Simulation summary

intermetallic Ba3ScBi3 (space group No. 64) | r2SCAN+rVV10 | electron mass (along b): 1.7 m_e | electron mass (along c): 2.0 m_e | electron mass (along a): 3.5 m_e